When the SiH$_4$* → SiH$_3$* + H* step on Ni/Si-terminated NiSi(111) carrying 1.3 preadsorbed N,N'-diisopropylacetamidinate (iPr-amd) ligands per nm² (1.54 nm² cell, iPr-amd: N,N'-diisopropylacetamidinate) is calculated with rev-vdW-DF2 (remark: this method missed its lab check on clean surfaces' barriers; no saddle was found on the path), the proposed-path peak energy vs. separately adsorbed products is 1.16 eV.